Calculated properties

| crystal | system | functional | remark | ionization potential [eV] |
|---|---|---|---|---|
| H2CdO2 | 2D sheet, -1% biaxial strain in its plane | HSE06@PBE | - | 5.64 |
| ordered AlSe0.5S0.5 | 2D sheet, +1% biaxial strain in its plane | HSE06@PBE | doubtful | 6.43 |
| ScSbSeTe2 | 2D sheet, +4% biaxial strain in its plane | LDA | doubtful | 5.64 |
| ordered Mg0.5Cd0.5Cl2 | 2D sheet, -0.75% biaxial strain in its plane | r²SCAN+D3(BJ) | - | 8.26 |
| MnBi2Te4 | sheet | r2SCAN | - | 5.06 |
| Ge2PBr | 2D sheet, +2.4% biaxial strain in its plane | HSE06 | - | 5.82 |
| AgP2BiSe6 | 2D sheet, -3% biaxial strain in its plane | revPBE+D3(BJ) | doubtful | 5.52 |
| HfTiAs2Br2 | 2D sheet, +4% biaxial strain in its plane | HSE06 | doubtful | 5.95 |
| TiSnS4 | 2D sheet | PBE | - | 6.39 |
| Bi2Se2Te | sheet, -1.5% biaxial strain in its plane | HSE06@PBE | - | 6.20 |
| indium monosulfide | 2D sheet, -0.8% uniaxial strain in its plane, at right angles to a shortest lattice vector | r²SCAN+D4 | - | 6.65 |
| ordered InSe0.5S0.5 | 2D sheet | PBE0@PBE | - | 7.00 |